DFT results

Q: What does PET-OMat-S (machine-learned potential) give for MgSc2Ni (space group P4/mmm) (remark: without LO-TO splitting)?
A: The highest phonon wavenumber at q = 0 (without LO–TO splitting) is 238 cm^-1.

Task: estimate the MACE-MPA-0+D3(BJ) (machine-learned potential) result for Cl3 Rb1 Sn1 (space group P2_1/m) (remark: without LO-TO splitting).
Answer: highest phonon wavenumber at q = 0 (without LO–TO splitting) 261 cm^-1

Q: What does EAM (force field) give for Cu2 Fe1 Pt1 (space group P4mm) (remark: without LO-TO splitting)?
A: The highest phonon wavenumber at q = 0 (without LO–TO splitting) is 272 cm^-1.

Q: What does PET-OMat-S (machine-learned potential) give for Al7 Co2 Fe2 (space group C2/m) (remark: without LO-TO splitting)?
A: The highest phonon wavenumber at q = 0 (without LO–TO splitting) is 474 cm^-1.

Q: What does PBEsol give for La6 Ru2 Zn1 (space group C2/m) (remark: without LO-TO splitting)?
A: The highest phonon wavenumber at q = 0 (without LO–TO splitting) is 160 cm^-1.

Q: What does PBEsol give for Mo3 Nb1 (space group Fm-3m) (remark: without LO-TO splitting)?
A: The highest phonon wavenumber at q = 0 (without LO–TO splitting) is 249 cm^-1.

Task: estimate the PET-OMAD-S (machine-learned potential) result for Mo6Ag (space group Fmmm) (remark: without LO-TO splitting).
Answer: highest phonon wavenumber at q = 0 (without LO–TO splitting) 254 cm^-1

Task: estimate the EAM (force field) result for Ta6Co7 (space group R-3m) (remark: without LO-TO splitting).
Answer: highest phonon wavenumber at q = 0 (without LO–TO splitting) 367 cm^-1

Q: What does PBEsol give for Co3 Cu1 Ru1 (space group R3m) (remark: without LO-TO splitting)?
A: The highest phonon wavenumber at q = 0 (without LO–TO splitting) is 290 cm^-1.

Q: What does PBEsol give for Cu1 La1 Ru1 Y1 (space group F-43m) (remark: without LO-TO splitting)?
A: The highest phonon wavenumber at q = 0 (without LO–TO splitting) is 154 cm^-1.

Task: estimate the PBEsol result for Nb1 Rh1 Ta1 Ti1 (space group P4mm) (remark: without LO-TO splitting).
Answer: highest phonon wavenumber at q = 0 (without LO–TO splitting) 274 cm^-1

Q: What does PBEsol give for TiTa2W8 (space group C2/m) (remark: without LO-TO splitting)?
A: The highest phonon wavenumber at q = 0 (without LO–TO splitting) is 298 cm^-1.

Q: What does PET-OMAD-S+D3(BJ) (machine-learned potential) give for ZrSnSe4 (space group P21/m) (remark: without LO-TO splitting)?
A: The highest phonon wavenumber at q = 0 (without LO–TO splitting) is 256 cm^-1.

Q: What does SevenNet-0+D3(BJ) (machine-learned potential) give for Ga2 In2 S3 Se1 (space group Cm) (remark: without LO-TO splitting)?
A: The highest phonon wavenumber at q = 0 (without LO–TO splitting) is 314 cm^-1.

Q: What does EAM (force field) give for Ni8 Ta5 (space group R-3m) (remark: without LO-TO splitting)?
A: The highest phonon wavenumber at q = 0 (without LO–TO splitting) is 366 cm^-1.

Task: estimate the LDA result for Ba1 Sr4 Zn1 (space group P4/mmm) (remark: without LO-TO splitting).
Answer: highest phonon wavenumber at q = 0 (without LO–TO splitting) 128 cm^-1